DFT results

Calculations on a-In-Ga-Zn-O (In:Ga:Zn = 2:1:3) containing an O_i defect (charge -1, with O bonded to Zn at 2.00 Å, In at 2.22 Å, In at 2.28 Å, In at 2.40 Å) with DFT-r2SCAN (remark: a learned potential made the glass) yield a Bader charge q_Bader of that O of -1.03 e.
Calculations on a-In-Ga-Zn-O (In:Ga:Zn = 3:1:1) containing an O_i defect (charge -1, with O bonded to Ga at 1.93 Å, In at 2.04 Å, In at 2.11 Å) with DFT-r2SCAN (remark: a learned potential made the glass) yield a Bader charge q_Bader of that O of -1.20 e.